Simulation summary

* ordinary Si–O bond in the vicinity of the interface of amorphous HfO2 on amorphous SiO2, 1.3 Å into the amorphous SiO2 from interface 1, total charge 0, reaction: among the atoms of Si-O + HCl, a step that breaks Cl-H and forms O-H and Si-Cl: r2SCAN+rVV10 + transition-state theory with a kT/h prefactor (remark: one path at one site in one model; a more direct path may be much lower; more than one step, with one saddle converged; not checked against measurements) decadic logarithm of the forward rate constant in 1/s, corrected for zero-point energy, at 125 °C -21.4, decadic logarithm of the forward rate constant in 1/s, corrected for zero-point energy, at 400 °C -7.1
* zircon-type ZrSiO4, point defect Be_Zr: DD-RSH-CAM (remark: a charge may not be stable) acceptor ionization energy (0/1-) 2.46 eV, (0/1-) defect level below the bottom of the conduction band 5.54 eV, (1-/2-) defect level above the top of the valence band 2.61 eV, (1-/2-) defect level below the bottom of the conduction band 5.39 eV
* amorphous SiO2 surface with 1.4 free OH/nm², etch step (*O)2SiF2 + HF(g) → (*O)SiF3 + *OH (HF breaking the Si-O back bond, with a neighbouring group of the surface as the proton's relay; once the site has reacted with 1 HF), at the Si that starts bonded to F at 1.58, F at 1.58, O at 1.59 and O at 1.60 Å, whose 1.60 Å bond breaks, 1.45 nm² cell: RPBE//r2SCAN+rVV10 (remark: not checked against measurements; one patch of a glass that a learned potential made; one site of one small amorphous model; the surface is metastable, as it has a lower form) pre-reaction adsorption energy (negative = favorable) 0.02 eV, relative energy of the product at the best site found (separated reactants as zero) -0.59 eV
* Si-O cleavage in Si(C6H5)(OH)2-OSiH3, a model cluster for a low-k film or a monolayer of silane, by HF(aq) accompanied by H3O⁺, 3 further explicit waters, etchant at 1 mol/L, its parts already together, associative path: r2SCAN-D4/SMD//B3LYP-D4 (remark: this method missed its lab check; in ωB97M-V/SMD it lies below a neighboring minimum, so is no barrier from that side) free energy of the Si–O bond-breaking transition state TS4 relative to the isolated reactants at 25 °C 39.1 kJ mol⁻¹
* (111) CaF2, ligand transfer F* + HBr → Br* + HF, which hands Br to a top Ca atom (originally bonded to 7 F), 1.52 nm² cell: rev-vdW-DF2//r2SCAN+rVV10 (remark: r2SCAN+rVV10 missed its lab check on barriers; a barrierless path may exist; a higher saddle may lie on the way; the saddle covers only a later part of the step; the saddle covers only part of the step) transition-state energy relative to the adsorbed products 0.28 eV
* TiN in Fm-3m, (332) surface, unreconstructed, vicinal to Ti-ended (111), second lowest-energy edge termination in PBEsol at midway chemical potentials, whose least coordinated atom is Ti with 2 neighbours, with 0.33 fewer N atoms per period than the crystal and its terraces would have: LDA on rescaled PBEsol geometries (remark: not checked against measurements) workfunction 4.38 eV [observed: TiN (Fm-3m): work function 4.7 eV]
* amorphous In-Ga mixed oxide with a molar In-to-Ga ratio of 2:1, O atom (bonded to 1 In and 2 Ga; 3.43 Å from the defect) at an O vacancy (charge 0; the missing O was bonded to 2 In and 1 Ga; nearest metals Ga at 1.7 Å, In at 1.9 Å, In at 2.4 Å, In at 3.0 Å and Ga at 3.1 Å): r2SCAN (remark: such values missed their lab check; a learned potential made the glass) ¹⁷O quadrupolar coupling constant C_Q 4.22 MHz, asymmetry ηQ of the quadrupole coupling tensor 0.58
* zinc-blende InP in F-43m, In on P's site, charge +2, spin 1, about C3v symmetry, nucleus: In with 4 P at 2.54 to 2.57 Å, 6.49 Å from the atom with the most spin, mean of 6 alike: r2SCAN on HSE06 geometries (remark: the ground state is unsure) site spin magnetisation (Voronoi-cell integration) 0.012 electrons
* ordered Hf0.5Zr0.5O2 in Pc, No. 7, V_O-W_Hf pair, polar orthorhombic phase, Hf and Zr in alternate (001) planes, charge 0, spin 1, on the O site with 2 Hf and 2 Zr at a mean 2.19 Å, about C1 symmetry, nucleus: O with 1 Hf at 2.14 Å, 2 Zr at 2.15 to 2.21 Å and 1 W at 2.17 Å, 2.17 Å from the atom with the most spin: HSE06 isotropic hyperfine interaction with the oxygen-17 nucleus 3.39 MHz, electron–nuclear dipolar coupling constant T for ¹⁷O (A∥ = A_iso + 2T) 1.90 MHz, ¹⁷O quadrupolar coupling constant CQ -2.98 MHz, asymmetry of the EFG tensor 0.20, site spin magnetisation (Voronoi-cell integration) 0.055 electrons, s-orbital spin population in the atom's PAW sphere -0.001 electrons
* GaN(0001) with an Cl to top-Ga ratio of 3:4, one impact of a neutral 25 eV Ar atom, incident along the normal, aimed at a point 0.1 Å from the highest Ga atom, on a line that passes 1.78 Å from Cl 1.8 Å above the top and 1.85 Å from Cl 1.8 Å above the top, slab at 0 K: r2SCAN molecular dynamics (remark: the total energy wasn't well conserved; one trajectory, not a mean) final KE of the retained atoms (t = 543 fs) 5.86 eV, ΔPE at the last time step (543 fs) 9.49 eV, accumulated damping loss E_damp to the surrounding solid at the last time step (t = 543 fs) 7.37 eV
* amorphous In-Zn mixed oxide with a molar In-to-Zn ratio of 1:2, O atom (bonded to 2 In and 2 Zn; to 2 In and 1 Zn without the defect; 3.03 Å from the defect) at an O vacancy (charge +2; the missing O was bonded to 2 In and 2 Zn; nearest metals Zn at 1.9 Å, In at 1.9 Å, Zn at 2.0 Å, In at 2.5 Å and Zn at 3.0 Å): LAK on r2SCAN geometries (remark: such values missed their lab check; a learned potential made the glass) ¹⁷O quadrupolar coupling constant C_Q -2.81 MHz
* short-circuited Ru(0001)/Hf0.5Zr0.5O2(111)/Ru(0001) capacitor with a polar Pca2_1 film, 6 cation planes thick, ordered alloy, hcp Ru strained to fit the film, abrupt single-domain model, polarization counted from cubic fluorite, with In in place of all the outermost cations and 1/2 O removed for each outermost cation at its top interface, polarized toward the top interface: r2SCAN+rVV10 (remark: the same calculation in HSE06 missed its lab check) n-type SBH (polarization away from the interface) 1.88 eV, electron barrier height for polarization directed toward the interface 2.90 eV, Φp (P pointing away from the interface) 2.69 eV, hole barrier Φh at the interface with positive bound polarization charge 1.66 eV
* gaseous SeCl(NHtBu)⁺, doublet, cation of: (tert-butylamido)chloroselenium: ωB97X-D3(BJ) (remark: the ion is at best metastable) E_ZPE 3.814 eV
* CH3CHCHNCH3* → CH3CCHNCH3* + H* step on a θ-CuAl2(101) slab with mixed Al/Cu termination: harmonic transition-state theory on optB88-vdW//rev-vdW-DF2 (remark: the same calculation in rev-vdW-DF2 missed its lab check on barriers) log10(k1/s⁻¹), forward step, T = 200 °C 3.6, log10(k1/s⁻¹), forward step, T = 300 °C 5.2, log10(k1/s⁻¹), forward step, T = 400 °C 6.4
* fluorinated monoclinic HfO2(-111), with 18.3 F per nm², surface F atom (bonded to 3 Hf; 3.6 Å below the adsorbate-free surface's top heavy atom; one of 2 alike) beside intact adsorbed InMe3, coverage 0.76 per nm²: r2SCAN ΔSCF on r2SCAN+rVV10 geometries (remark: its lab check passed, but had no case like this; the surface is metastable, as it has a lower form; partly dissociated, with a bond stretched by over 18%; at best metastable, as a reacted form is lower; a bond of the surface opens) binding energy Eb of the fluorine 1s level with respect to the vacuum level of the surface without adsorbates (calibrated to one measured line) 692.82 eV
* SiH2Cl on Si-terminated tetragonal MoSi2(112) with 1.8 C6H6 nm⁻² preadsorbed, 1.65 nm² cell: optB88-vdW//rev-vdW-DF2 (remark: the same calculation in rev-vdW-DF2 missed its lab check on clean surfaces) formation energy referenced to gas-phase SiH4, HCl and H2 -1.64 eV
* amorphous phase of In-Ga-Zn-O with 1:1:2 cation stoichiometry, O atom (bonded to 1 In and 3 Zn; 3.27 Å from the defect) at interstitial H (charge +1; as a hydroxyl; nearest metals Zn at 2.4 Å, Zn at 2.6 Å, Zn at 2.8 Å, Ga at 2.9 Å and In at 3.0 Å): r2SCAN (remark: such values missed their lab check; a learned potential made the glass; includes a lasting rearrangement of the glass) ¹⁷O quadrupolar coupling constant C_Q -1.17 MHz, asymmetry ηQ of the quadrupole coupling tensor 0.25
* step 1,3-cyclohexadiene* → cyclo[CH2CHCHCHCHCH]* + H* on Rh(111) bearing a precoverage of 3.0 CH2CHCH2 per nm², 1.01 nm² cell, chd: 1,3-cyclohexadiene: RPBE//rev-vdW-DF2 (remark: the barrier may be too high, as the path starts above the reactants' lowest state; the layer rearranges into a higher form than its reference, and a lower one may exist; the clean surface's value is doubtful) change in transition-state energy from the clean surface, with both energies relative to the gas 2.29 eV
* gaseous MnCp(CO)(NH3)⁺, sextet, cation of: ammine(carbonyl)(cyclopentadienyl)manganese: r2SCAN-D4//ωB97X-D3(BJ) (remark: a ground state's spin is unsure) electronic energy of the quartet relative to the sextet -0.16 eV
* NbN in P-6m2, C trapped at a vacancy of Nb, C next to 1 N, host N displaced off the lattice sites, including the vacancy's formation, C taken from diamond, removed Nb referred to the pure element: RPBE on rescaled r2SCAN geometries (remark: not checked against measurements) solution energy E_sol excluding zero-point energy 5.89 eV
* wurtzite-type AlN with magnesium substituted on 16.7% and zirconium on 16.7% of the cation sites, (0001) film at 0% biaxial strain, one quasi-random Al32Mg8Zr8N48 cell, uniform polarization reversal through the layered hexagonal structure: PBEsol (remark: not checked against measurements) ferroelectric switching barrier 219.1 meV per formula unit, energy difference between the reversed and initial states at fixed dopant positions -6.1 meV per formula unit, Ps along c (ΔP/2) 113.4 μC/cm²
* the gas-phase abstraction Ir(EtCp)(CO)2 + CH3 → Ir(cyclo[C(CH2CH2)CHCHCHCH])(CO)2 + CH4: PBE0-D3(BJ)//ωB97X-D3(BJ) (remark: the same calculation in ωB97M-V missed its lab check on transition metals' reaction enthalpies) enthalpy change of the reaction at 298 K -16.8 kJ mol⁻¹
* Se-In-In-Te-Te-In-In-Se (bottom to top) In2SeTe bilayer of GaSe-type layers in AbbA BccB stacking, sites lettered from the bottom, anions in capitals: rev-vdW-DF2 (remark: not checked against measurements) VBM relative to the vacuum level above -5.699 eV, conduction band minimum relative to the top vacuum level -4.953 eV
* amorphous In-Ga-Zn oxide (In:Ga:Zn = 4:1:1), Zn atom (bonded to 4 O; 3.87 Å from the defect) at an O vacancy holding one H (charge +1; as H on metal; the missing O was bonded to 2 In, 1 Ga and 1 Zn; nearest metals Ga at 1.6 Å, Zn at 2.1 Å, In at 2.4 Å, In at 2.5 Å and Ga at 3.2 Å): r2SCAN (remark: not checked against measurements; a learned potential made the glass; without the cell's charged background, about 0.2 eV higher per unit of positive charge; with the core hole its sign may differ) initial-state chemical shift of the Zn 1s binding energy from its mean in the defect-free film 0.22 eV, initial-state ΔBE(Zn 1s) vs. the same atom without the defect -0.01 eV